With r2SCAN+rVV10, we obtain for glassy Al13.7Nb10.8Mg6.5Hf5O64 (remark: a learned potential made the glass; this method failed its lab check; its conductivities tend to be low) a Allen-Feldman thermal conductivity at 300 K of 0.920 W/(m K) and a thermal diffusivity at 300 K of 0.385 mm²/s.